Calculated properties

crystal & symmetry & system & theory & remark & ²⁹Si a_iso [MHz] & anisotropic ²⁹Si hyperfine constant b (A∥ = a + 2b) [MHz] \\
\hline
diamond cubic silicon & Fd-3m & (Au_Si–Te_Si) defect complex, charge 0, spin 1/2, about Cs symmetry, nucleus: Si with 3 Si at 2.32 Å and 1 Au at 2.35 Å, 2.35 Å from the atom with the most spin & r²SCAN on HSE06 geometries & rough, as it's sensitive to the k-mesh; the isotropic part lacks core polarization & 21.8 & 0.93 \\
4H-SiC & P63mc & Tc on Si's site, 4H polytype, charge 0, spin 1/2, on the quasi-cubic site of Si, about C1 symmetry, nucleus: Si with 4 C at 1.88 to 1.89 Å, 3.09 Å from the atom with the most spin, mean of 2 alike & PBEsol on HSE06 geometries & the isotropic part lacks core polarization & -43.9 & -3.35 \\